Relaxed structures from a DFT study of a regular Ge-Ge bond near the interface of nitrided GeO2 on Ge(001)

They can include metastable forms and reference structures, such as a clean host or a free molecule. Learned potentials proposed many of the starting structures, and made any amorphous part.

A periodic cell (Ge125H4N8O56, charge -2), relaxed in r2SCAN:
193
Lattice="11.3532 0 0 0 11.3532 0 0.4159 -0.037 28.0251" pbc="T T T"
O 5.724 5.428 0.227
O 0.23 6.248 0.193
Ge 6.965 6.578 0.869
Ge 1.377 0.885 0.951
Ge 4.473 4.428 1.021
Ge 1.6 7.145 1.012
Ge 10.713 10.643 0.974
Ge 9.6 3.541 1.087
Ge 7.702 1.929 1.194
Ge 5.807 8.557 1.964
Ge 3.214 10.976 2.084
Ge 0.223 2.686 2.226
Ge 8.802 0.057 2.32
Ge 8.659 5.506 2.266
Ge 0.223 8.727 2.263
Ge 5.774 2.813 2.379
Ge 2.967 5.712 2.421
Ge 10.098 7.119 3.535
Ge 7.292 9.846 3.531
Ge 4.3 1.278 3.607
Ge 1.544 4.188 3.679
Ge 4.444 7.23 3.655
Ge 10.132 1.446 3.824
Ge 7.192 4.266 3.799
Ge 1.647 10.039 3.764
Ge 0.136 5.685 5.026
Ge 8.686 8.497 5.037
Ge 5.858 11.298 4.986
Ge 2.994 2.782 5.082
Ge 5.796 5.758 5.121
Ge 2.996 8.546 5.132
Ge 0.166 0 5.194
Ge 8.653 2.857 5.172
Ge 7.239 1.357 6.489
Ge 4.388 4.256 6.492
Ge 10.092 4.298 6.525
Ge 1.585 7.059 6.489
Ge 7.264 7.13 6.519
Ge 4.46 9.937 6.512
Ge 10.086 9.903 6.526
Ge 1.583 1.425 6.572
Ge 5.823 2.815 7.881
Ge 2.986 5.654 7.944
Ge 8.677 5.707 7.93
Ge 0.172 8.479 7.909
Ge 3.025 11.341 7.931
Ge 8.664 11.33 7.938
Ge 0.152 2.861 7.954
Ge 5.843 8.523 7.959
Ge 4.418 1.415 9.338
Ge 7.239 4.26 9.292
Ge 1.609 9.886 9.332
Ge 10.077 1.423 9.37
Ge 1.575 4.25 9.384
Ge 4.409 7.082 9.375
Ge 10.105 7.103 9.354
Ge 7.262 9.936 9.374
Ge 0.178 11.301 10.727
Ge 5.831 0.007 10.756
Ge 3.002 2.805 10.768
Ge 8.63 2.89 10.753
Ge 5.848 5.644 10.765
Ge 0.166 5.696 10.774
Ge 3 8.497 10.826
Ge 8.684 8.509 10.769
Ge 1.606 1.333 12.157
Ge 7.184 1.481 12.159
Ge 4.426 4.214 12.184
Ge 10.055 4.328 12.171
Ge 7.28 7.077 12.183
Ge 4.47 9.933 12.213
Ge 10.119 9.9 12.18
Ge 1.565 7.063 12.255
Ge 8.662 0.062 13.443
Ge 11.463 2.79 13.419
Ge 3.028 5.595 13.61
Ge 5.894 8.486 13.619
Ge 5.76 2.808 13.703
Ge 8.69 5.761 13.695
Ge 11.463 8.459 13.69
Ge 3.067 11.332 13.651
Ge 10.039 1.457 14.869
Ge 1.514 4.088 14.864
Ge 7.343 10.026 14.917
Ge 7.273 4.24 15.003
Ge 4.46 7.045 15.013
Ge 1.627 9.885 14.998
Ge 4.373 1.373 15.249
Ge 9.988 7.205 15.311
Ge 11.55 0.089 16.165
Ge 0.335 5.678 16.258
Ge 2.744 8.129 16.349
Ge 8.719 2.864 16.356
Ge 6.022 5.785 16.418
Ge 2.518 2.544 16.519
Ge 9.034 9.265 16.525
Ge 5.966 11.28 16.498
O 1.697 6.739 16.585
O 7.241 7.006 16.932
N 1.206 1.332 17.209
H 9.648 3.708 17.22
N 10.434 10.327 17.2
O 4.925 10.204 17.472
Ge 7.24 1.581 17.79
O 11.542 4.745 17.801
N 2.973 3.634 18
O 5.414 5.244 17.996
O 5.695 2.446 18.072
O 3.143 8.25 18.063
N 8.049 9.393 18.129
Ge 7.297 7.779 18.523
Ge 4.704 3.77 18.614
Ge 4.515 9.051 18.727
O 11.18 7.87 18.818
Ge 11.082 9.618 18.786
O 1.356 10.256 18.829
Ge 1.513 0.657 18.865
Ge 1.571 4.454 18.865
O 5.697 7.859 19.172
O 3.17 0.972 19.303
N 8.191 1.12 19.346
Ge 8.411 10.61 19.517
O 1.88 6.007 19.602
O 8.326 6.872 19.563
O 8.46 4.015 19.807
O 0.36 0.966 20.138
Ge 0.445 6.866 20.13
O 10.017 10.161 20.077
O 1.089 3.54 20.267
O 4.112 9.726 20.272
O 4.823 3.799 20.362
Ge 3.879 0.037 20.612
Ge 8.837 5.565 20.567
O 7.198 10.1 20.65
Ge 8.432 2.447 20.652
O 10.569 5.748 20.705
O 5.378 0.881 20.844
Ge 11.636 2.336 21.211
Ge 5.374 2.531 21.449
O 0.978 7.891 21.415
O 9.927 2.467 21.595
O 7.09 2.667 21.805
O 2.847 0.109 22
O 8.072 5.656 22.138
Ge 7.356 9.982 22.39
O 8.25 8.476 22.552
O 1.201 2.237 22.712
O 4.171 2.588 22.734
O 5.738 7.24 22.85
O 8.423 11.286 22.937
Ge 2.783 1.526 23.039
H 5.995 10.025 23.041
Ge 7.464 7.013 23.073
Ge 1.417 7.459 23.052
O 1.449 5.677 23.238
O 3.039 8.066 23.314
O 11.526 8.372 23.89
Ge 4.43 7.247 24.023
O 4.077 5.548 24.309
O 3.062 0.882 24.619
Ge 8.631 0.15 24.678
Ge 2.413 5.146 24.656
O 7.765 6.888 24.765
O 9.474 1.633 25.074
Ge 11.11 9.442 25.212
O 9.445 10.02 25.196
O 0.627 10.959 25.249
O 6.954 0.234 25.251
O 2.483 3.506 25.259
H 7.125 4.125 25.438
O 4.885 8.022 25.489
N 8.123 4.229 25.59
O 10.374 5.91 25.701
O 1.814 6.365 25.754
Ge 2.205 0.01 25.897
Ge 8.627 5.921 25.932
O 5.071 2.267 26.08
Ge 8.931 2.785 26.32
O 2.877 9.824 26.286
Ge 3.406 2.671 26.579
Ge 11.659 6.693 26.574
O 11.359 8.428 26.622
Ge 6.295 1.127 26.652
Ge 4.178 8.784 26.959
N 2.302 1.307 27.175
O 10.247 3.414 27.305
N 7.777 1.865 27.388
O 8.354 6.807 27.413
H 10.51 10.361 27.631
O 5.564 0.091 27.846
O 3.206 7.564 27.821
Ge 6.333 9.723 27.781
O 3.655 3.845 27.857

A periodic cell (Ge125H4N8O56, charge -1, net moment 1 μB), relaxed in r2SCAN:
193
Lattice="11.3532 0 0 0 11.3532 0 0.4159 -0.037 28.0251" pbc="T T T"
O 5.694 5.438 0.213
O 0.216 6.258 0.187
Ge 6.914 6.598 0.845
Ge 1.338 0.898 0.888
Ge 4.455 4.422 1.013
Ge 1.599 7.135 0.995
Ge 10.709 10.626 0.957
Ge 9.594 3.55 1.058
Ge 7.705 1.93 1.176
Ge 5.753 8.575 2.043
Ge 0.226 2.701 2.233
Ge 0.228 8.716 2.245
Ge 3.146 11.097 2.179
Ge 8.806 0.057 2.306
Ge 8.656 5.535 2.252
Ge 5.795 2.834 2.362
Ge 2.963 5.71 2.416
Ge 10.108 7.12 3.533
Ge 7.307 9.85 3.54
Ge 4.373 1.313 3.643
Ge 1.559 4.185 3.681
Ge 4.436 7.194 3.691
Ge 10.145 1.435 3.813
Ge 7.213 4.271 3.792
Ge 1.644 9.985 3.781
Ge 0.141 5.675 5.031
Ge 8.698 8.487 5.042
Ge 5.889 11.29 5.017
Ge 2.995 2.779 5.097
Ge 5.816 5.739 5.139
Ge 0.18 -0.002 5.196
Ge 8.673 2.849 5.168
Ge 3.008 8.521 5.165
Ge 7.261 1.363 6.504
Ge 4.404 4.244 6.504
Ge 10.1 4.29 6.529
Ge 1.583 7.043 6.506
Ge 7.276 7.126 6.529
Ge 4.469 9.933 6.524
Ge 10.099 9.894 6.528
Ge 1.594 1.413 6.582
Ge 5.837 2.808 7.897
Ge 8.688 5.702 7.938
Ge 0.177 8.471 7.922
Ge 3.036 11.334 7.945
Ge 8.682 11.326 7.944
Ge 0.161 2.856 7.96
Ge 2.995 5.643 7.953
Ge 5.854 8.517 7.969
Ge 4.43 1.407 9.348
Ge 7.251 4.256 9.302
Ge 1.618 9.877 9.341
Ge 10.091 1.416 9.378
Ge 1.586 4.241 9.392
Ge 4.421 7.073 9.382
Ge 10.114 7.095 9.365
Ge 7.277 9.93 9.379
Ge 0.19 11.294 10.736
Ge 5.845 -0.001 10.762
Ge 3.013 2.798 10.777
Ge 8.642 2.884 10.76
Ge 5.858 5.638 10.774
Ge 0.177 5.688 10.781
Ge 3.012 8.489 10.832
Ge 8.693 8.502 10.776
Ge 1.617 1.326 12.164
Ge 7.195 1.475 12.164
Ge 4.436 4.208 12.191
Ge 10.066 4.322 12.176
Ge 7.289 7.072 12.19
Ge 4.482 9.926 12.217
Ge 10.129 9.893 12.185
Ge 1.577 7.056 12.261
Ge 8.672 0.056 13.446
Ge 11.473 2.783 13.422
Ge 3.038 5.589 13.618
Ge 5.903 8.48 13.624
Ge 5.77 2.802 13.707
Ge 8.7 5.755 13.699
Ge 11.474 8.452 13.693
Ge 3.078 11.325 13.655
Ge 10.047 1.453 14.871
Ge 1.521 4.083 14.867
Ge 7.351 10.024 14.917
Ge 7.283 4.235 15.005
Ge 4.469 7.042 15.018
Ge 1.635 9.881 14.999
Ge 4.382 1.368 15.252
Ge 9.996 7.2 15.313
Ge 11.559 0.085 16.165
Ge 0.341 5.673 16.26
Ge 8.726 2.858 16.358
Ge 6.033 5.781 16.419
Ge 2.75 8.125 16.352
Ge 2.525 2.54 16.521
Ge 9.043 9.264 16.523
Ge 5.973 11.274 16.501
O 1.707 6.73 16.574
O 7.256 6.998 16.93
N 1.216 1.326 17.206
H 9.657 3.702 17.221
N 10.441 10.324 17.197
O 4.926 10.193 17.462
Ge 7.244 1.579 17.791
O 11.547 4.742 17.802
N 2.978 3.631 17.999
O 5.422 5.24 17.994
O 5.697 2.442 18.067
O 3.143 8.248 18.065
N 8.055 9.391 18.122
Ge 7.304 7.778 18.519
Ge 4.71 3.767 18.611
Ge 4.52 9.045 18.724
O 11.181 7.867 18.808
Ge 11.087 9.616 18.785
O 1.361 10.253 18.831
Ge 1.519 0.654 18.864
Ge 1.577 4.452 18.865
O 5.701 7.851 19.161
O 3.175 0.97 19.305
N 8.195 1.119 19.346
Ge 8.417 10.609 19.51
O 1.883 6.007 19.599
O 8.331 6.88 19.569
O 8.463 4.016 19.805
O 0.361 0.969 20.132
Ge 0.444 6.864 20.119
O 10.02 10.158 20.075
O 1.099 3.542 20.271
O 4.123 9.722 20.27
O 4.828 3.798 20.359
Ge 3.888 0.032 20.608
Ge 8.839 5.565 20.564
O 7.192 10.097 20.631
Ge 8.436 2.447 20.651
O 10.572 5.75 20.708
O 5.385 0.879 20.847
Ge 11.637 2.337 21.206
Ge 5.38 2.531 21.444
O 0.976 7.897 21.402
O 9.93 2.467 21.596
O 7.095 2.668 21.805
O 2.858 0.101 22
O 8.069 5.66 22.136
Ge 7.329 9.986 22.37
O 8.234 8.488 22.552
O 1.203 2.232 22.708
O 4.178 2.59 22.733
O 5.722 7.245 22.837
O 8.39 11.292 22.931
Ge 2.788 1.527 23.02
Ge 1.407 7.466 23.037
H 5.965 10.03 23.013
Ge 7.451 7.019 23.054
O 1.444 5.685 23.235
O 3.022 8.08 23.324
O 11.505 8.36 23.883
Ge 4.422 7.261 24.015
O 4.072 5.567 24.331
O 3.06 0.896 24.613
Ge 8.606 0.149 24.666
Ge 2.405 5.161 24.652
O 7.736 6.899 24.753
O 9.437 1.644 25.05
Ge 11.09 9.444 25.19
O 9.428 10.027 25.198
O 0.606 10.965 25.217
O 6.935 0.205 25.273
O 2.468 3.521 25.259
H 7.104 4.135 25.438
O 4.879 8.056 25.476
N 8.095 4.248 25.62
O 10.34 5.917 25.726
O 1.798 6.37 25.76
Ge 2.183 0.01 25.86
Ge 8.593 5.947 25.926
O 5.067 2.293 26.06
Ge 8.918 2.793 26.303
O 2.825 9.821 26.292
Ge 6.279 1.147 26.638
Ge 3.397 2.676 26.554
Ge 11.64 6.706 26.565
O 11.34 8.44 26.611
Ge 4.147 8.797 26.935
N 2.293 1.303 27.149
O 10.253 3.395 27.287
N 7.768 1.868 27.377
O 8.292 6.856 27.399
H 10.518 10.359 27.61
O 5.517 0.134 27.835
O 3.224 7.56 27.826
Ge 6.264 9.767 27.816
O 3.635 3.817 27.868

A periodic cell (Ge125H4N8O56), relaxed in r2SCAN:
193
Lattice="11.3532 0 0 0 11.3532 0 0.4159 -0.037 28.0251" pbc="T T T"
O 5.672 5.441 0.204
O 0.205 6.269 0.181
Ge 1.333 0.888 0.844
Ge 6.89 6.592 0.826
Ge 10.707 10.612 0.939
Ge 9.599 3.541 1.03
Ge 4.44 4.411 1.004
Ge 1.596 7.129 0.982
Ge 7.706 1.927 1.156
Ge 5.745 8.564 2.115
Ge 0.24 2.7 2.239
Ge 0.233 8.71 2.232
Ge 3.129 11.136 2.223
Ge 8.811 0.053 2.289
Ge 5.807 2.841 2.348
Ge 8.669 5.541 2.253
Ge 2.96 5.706 2.407
Ge 10.117 7.123 3.529
Ge 7.324 9.857 3.549
Ge 4.416 1.319 3.649
Ge 1.57 4.183 3.678
Ge 4.428 7.164 3.716
Ge 10.152 1.427 3.799
Ge 7.225 4.271 3.785
Ge 1.651 9.959 3.781
Ge 0.144 5.666 5.037
Ge 5.91 11.287 5.039
Ge 2.993 2.772 5.103
Ge 8.707 8.476 5.052
Ge 0.188 -0.002 5.197
Ge 8.687 2.84 5.168
Ge 5.83 5.721 5.156
Ge 3.012 8.505 5.186
Ge 7.277 1.366 6.515
Ge 4.414 4.228 6.51
Ge 10.105 4.283 6.53
Ge 1.581 7.032 6.517
Ge 7.284 7.12 6.536
Ge 4.476 9.927 6.529
Ge 10.111 9.887 6.529
Ge 1.603 1.404 6.585
Ge 5.846 2.801 7.912
Ge 8.696 5.695 7.948
Ge 0.181 8.464 7.934
Ge 0.166 2.851 7.969
Ge 3 5.633 7.959
Ge 5.862 8.511 7.979
Ge 3.044 11.326 7.955
Ge 8.696 11.323 7.952
Ge 7.259 4.251 9.31
Ge 1.625 9.87 9.347
Ge 4.438 1.4 9.357
Ge 10.101 1.41 9.387
Ge 1.593 4.233 9.399
Ge 4.429 7.064 9.386
Ge 10.12 7.087 9.374
Ge 7.287 9.925 9.383
Ge 0.2 11.287 10.745
Ge 5.854 -0.007 10.769
Ge 3.022 2.792 10.786
Ge 8.65 2.88 10.768
Ge 5.865 5.633 10.784
Ge 0.186 5.683 10.79
Ge 3.02 8.481 10.838
Ge 8.699 8.497 10.785
Ge 1.625 1.321 12.171
Ge 7.202 1.471 12.169
Ge 4.443 4.204 12.199
Ge 10.073 4.317 12.183
Ge 7.296 7.067 12.196
Ge 4.489 9.919 12.22
Ge 10.137 9.888 12.191
Ge 1.586 7.05 12.268
Ge 11.48 2.778 13.428
Ge 8.68 0.052 13.451
Ge 3.047 5.585 13.628
Ge 5.91 8.476 13.631
Ge 5.778 2.798 13.714
Ge 8.706 5.751 13.705
Ge 11.482 8.447 13.698
Ge 3.087 11.32 13.66
Ge 10.052 1.451 14.876
Ge 1.525 4.08 14.871
Ge 7.354 10.023 14.919
Ge 7.29 4.232 15.01
Ge 4.476 7.042 15.024
Ge 1.641 9.878 15.001
Ge 4.388 1.364 15.258
Ge 10.001 7.199 15.317
Ge 11.565 0.083 16.168
Ge 0.344 5.671 16.263
Ge 8.731 2.854 16.363
Ge 6.042 5.781 16.423
Ge 2.755 8.125 16.357
Ge 2.529 2.538 16.524
Ge 9.047 9.266 16.524
Ge 5.977 11.269 16.508
O 1.718 6.723 16.56
O 7.269 6.994 16.931
N 1.222 1.323 17.207
H 9.666 3.696 17.223
N 10.446 10.324 17.197
O 4.925 10.182 17.453
Ge 7.244 1.578 17.795
O 11.549 4.744 17.804
N 2.981 3.631 17.998
O 5.427 5.24 17.993
O 5.697 2.442 18.059
O 3.14 8.245 18.07
N 8.058 9.393 18.119
Ge 7.308 7.778 18.519
Ge 4.713 3.767 18.61
Ge 4.522 9.04 18.724
O 11.182 7.866 18.801
Ge 11.09 9.616 18.787
O 1.363 10.252 18.831
Ge 1.523 0.652 18.867
Ge 1.581 4.452 18.867
O 5.703 7.846 19.155
O 3.18 0.97 19.305
N 8.197 1.121 19.348
Ge 8.42 10.611 19.508
O 1.885 6.009 19.598
O 8.332 6.889 19.58
O 8.464 4.019 19.807
O 0.364 0.968 20.132
Ge 0.444 6.864 20.113
O 10.02 10.157 20.076
O 1.099 3.545 20.272
O 4.131 9.721 20.271
O 4.832 3.799 20.357
Ge 3.895 0.031 20.606
Ge 8.841 5.568 20.566
O 7.185 10.094 20.617
Ge 8.438 2.451 20.653
O 10.573 5.754 20.713
O 5.39 0.88 20.85
Ge 11.636 2.338 21.203
Ge 5.385 2.534 21.442
O 0.978 7.906 21.391
O 9.931 2.467 21.598
O 7.098 2.673 21.809
O 2.866 0.099 22
O 8.068 5.665 22.138
Ge 7.305 9.99 22.356
O 8.221 8.501 22.554
O 1.204 2.233 22.705
O 4.181 2.596 22.732
O 5.71 7.256 22.83
O 8.361 11.298 22.926
Ge 2.791 1.534 23.003
Ge 7.44 7.028 23.04
Ge 1.402 7.476 23.024
H 5.938 10.034 22.993
O 1.443 5.696 23.234
O 3.01 8.096 23.336
O 11.489 8.352 23.877
Ge 4.416 7.277 24.01
O 4.07 5.587 24.349
O 3.055 0.913 24.608
Ge 2.4 5.176 24.648
Ge 8.586 0.145 24.656
O 7.71 6.91 24.745
O 9.408 1.649 25.031
Ge 11.074 9.447 25.171
O 9.412 10.03 25.198
O 0.582 10.974 25.188
O 6.923 0.178 25.295
O 2.456 3.535 25.257
H 7.101 4.145 25.406
O 4.875 8.085 25.471
N 8.082 4.264 25.632
O 10.32 5.925 25.741
Ge 2.16 0.014 25.826
O 1.791 6.377 25.767
Ge 8.573 5.967 25.914
O 5.064 2.316 26.034
Ge 8.91 2.8 26.283
O 2.778 9.82 26.284
Ge 3.39 2.679 26.529
Ge 6.268 1.17 26.62
Ge 11.63 6.72 26.557
O 11.327 8.453 26.602
Ge 4.114 8.815 26.912
N 2.284 1.3 27.126
O 10.256 3.384 27.269
N 7.76 1.88 27.365
O 8.253 6.883 27.391
H 10.516 10.358 27.591
O 5.479 0.181 27.824
O 3.237 7.568 27.835
Ge 6.19 9.814 27.849
O 3.624 3.792 27.872

A periodic cell (Ge125H4N8O56, charge -2), relaxed in r2SCAN:
193
Lattice="11.3532 0 0 0 11.3532 0 0.4159 -0.037 28.0251" pbc="T T T"
O 5.493 0.087 0.135
O 5.698 5.498 0.16
O 0.178 6.194 0.196
Ge 1.225 0.984 0.84
Ge 6.979 6.583 0.803
Ge 4.535 10.075 0.795
Ge 10.685 10.641 0.938
Ge 9.594 3.594 1.048
Ge 4.502 4.441 0.979
Ge 1.535 7.096 1.026
Ge 7.742 1.951 1.205
Ge 5.916 8.482 2.075
Ge 0.201 2.765 2.221
Ge 0.168 8.712 2.213
Ge 2.964 11.301 2.249
Ge 8.825 0.08 2.308
Ge 5.825 2.867 2.348
Ge 8.65 5.549 2.252
Ge 2.976 5.691 2.387
Ge 10.099 7.127 3.546
Ge 7.347 9.896 3.559
Ge 4.406 1.378 3.658
Ge 1.569 4.202 3.691
Ge 4.464 7.178 3.665
Ge 10.172 1.451 3.815
Ge 7.229 4.28 3.807
Ge 1.618 9.924 3.772
Ge 0.14 5.678 5.022
Ge 8.697 8.489 5.044
Ge 5.878 11.294 5.008
Ge 2.991 2.789 5.1
Ge 5.828 5.74 5.142
Ge 3.039 8.508 5.143
Ge 0.207 0 5.179
Ge 8.686 2.85 5.168
Ge 7.263 1.368 6.5
Ge 4.402 4.251 6.505
Ge 10.108 4.3 6.533
Ge 1.589 7.043 6.497
Ge 7.277 7.137 6.538
Ge 4.471 9.941 6.522
Ge 10.107 9.902 6.518
Ge 1.604 1.417 6.586
Ge 0.141 2.836 7.943
Ge 5.829 2.805 7.89
Ge 8.677 5.693 7.93
Ge 0.179 8.471 7.91
Ge 3.021 11.32 7.939
Ge 8.684 11.327 7.934
Ge 2.987 5.64 7.95
Ge 5.839 8.511 7.964
Ge 4.419 1.397 9.343
Ge 7.241 4.251 9.301
Ge 1.609 9.872 9.346
Ge 10.085 1.411 9.383
Ge 1.568 4.227 9.381
Ge 4.411 7.07 9.384
Ge 10.107 7.09 9.358
Ge 7.271 9.927 9.372
Ge 0.163 11.269 10.736
Ge 5.83 -0.013 10.759
Ge 2.986 2.777 10.77
Ge 8.619 2.867 10.754
Ge 5.834 5.619 10.769
Ge 0.159 5.673 10.777
Ge 2.989 8.47 10.831
Ge 8.678 8.49 10.773
Ge 1.592 1.302 12.17
Ge 7.176 1.467 12.167
Ge 4.413 4.189 12.188
Ge 10.039 4.304 12.175
Ge 7.266 7.053 12.186
Ge 4.458 9.911 12.218
Ge 10.112 9.879 12.199
Ge 1.556 7.044 12.266
Ge 8.631 0.029 13.445
Ge 11.442 2.76 13.423
Ge 3 5.555 13.604
Ge 5.874 8.458 13.619
Ge 5.725 2.767 13.701
Ge 8.672 5.732 13.693
Ge 11.434 8.415 13.696
Ge 3.049 11.3 13.663
Ge 10.009 1.427 14.869
Ge 1.491 4.058 14.875
Ge 7.318 9.999 14.929
Ge 7.242 4.213 14.988
Ge 4.424 7.017 15
Ge 1.601 9.849 15.006
Ge 4.346 1.345 15.27
Ge 9.966 7.173 15.323
Ge 11.518 0.055 16.165
Ge 8.687 2.845 16.343
Ge 0.301 5.641 16.262
Ge 5.983 5.756 16.4
Ge 2.714 8.083 16.36
Ge 2.477 2.502 16.522
Ge 9.015 9.236 16.531
Ge 5.934 11.244 16.505
O 1.665 6.698 16.62
O 7.184 6.995 16.925
N 1.161 1.299 17.221
H 9.612 3.69 17.21
N 10.412 10.299 17.219
O 4.929 10.193 17.546
Ge 7.215 1.56 17.777
O 11.499 4.729 17.819
N 2.928 3.585 18.019
O 5.37 5.218 17.982
O 5.679 2.418 18.129
O 3.154 8.191 18.071
N 8.029 9.369 18.137
Ge 7.281 7.751 18.517
Ge 4.664 3.747 18.605
Ge 4.512 8.999 18.751
Ge 11.066 9.595 18.799
O 1.346 10.218 18.848
Ge 1.502 0.618 18.86
Ge 1.532 4.426 18.865
O 11.184 7.851 18.876
O 5.706 7.827 19.229
O 3.165 0.936 19.283
N 8.183 1.106 19.336
O 8.356 6.831 19.507
Ge 8.397 10.596 19.506
O 1.874 5.965 19.621
O 8.526 4.009 19.828
O 9.997 10.145 20.089
O 0.38 0.928 20.163
Ge 0.475 6.86 20.176
O 0.971 3.564 20.274
O 4.092 9.683 20.296
O 4.773 3.788 20.359
Ge 3.874 0.003 20.588
Ge 8.431 2.426 20.64
Ge 8.85 5.573 20.575
O 7.179 10.104 20.649
O 5.365 0.856 20.848
O 10.559 5.835 20.846
Ge 11.606 2.307 21.21
Ge 5.362 2.517 21.414
O 1.126 7.873 21.431
O 9.902 2.392 21.622
O 7.074 2.669 21.775
O 2.836 0.105 21.974
O 7.983 5.673 22.103
Ge 7.316 9.987 22.38
O 8.238 8.494 22.561
O 1.192 2.241 22.706
O 4.183 2.58 22.732
Ge 2.778 1.533 22.987
O 5.723 7.356 22.959
H 5.952 10.036 23.023
O 8.37 11.279 22.978
Ge 7.449 7.033 23.064
Ge 1.517 7.457 23.075
O 1.658 5.679 23.239
O 3.074 8.141 23.503
O 11.562 8.301 23.895
Ge 4.493 7.369 24.199
O 3.024 0.865 24.57
O 4.205 5.675 24.567
Ge 8.629 0.046 24.712
Ge 2.538 5.156 24.702
O 7.729 6.849 24.756
O 9.436 1.558 25.081
O 2.639 3.482 25.2
Ge 11.113 9.383 25.193
O 9.434 9.9 25.182
O 0.508 10.977 25.186
H 7.154 4.084 25.346
O 6.995 -0.012 25.406
N 8.133 4.196 25.583
O 10.367 5.889 25.662
O 4.932 8.231 25.66
Ge 2.089 0.04 25.8
O 1.804 6.289 25.801
Ge 8.624 5.895 25.897
O 5.101 1.988 26.122
O 2.652 9.786 26.151
Ge 8.938 2.748 26.306
Ge 3.483 2.599 26.532
Ge 11.638 6.647 26.57
O 11.372 8.39 26.621
Ge 6.389 0.957 26.751
Ge 3.915 8.868 26.968
N 2.314 1.282 27.114
O 10.269 3.39 27.268
N 7.81 1.847 27.404
O 8.376 6.818 27.368
H 10.504 10.368 27.581
O 3.747 3.789 27.788
O 3.125 7.538 27.801
